Simulation summary

Within hybrid DFT (HSE06), C on Si's site with added H near the interface of nitrided SiO2 on 4H-SiC(11-20) (distance 0.9 Å from interface 1 into 4H-SiC) (remark: one site in one model; not checked against measurements) is found to have an energy gained by moving H from an interstitial site 6.8 Å into 4H-SiC to the bound site, EF at the conduction-band edge of 4H-SiC of 2.32 eV.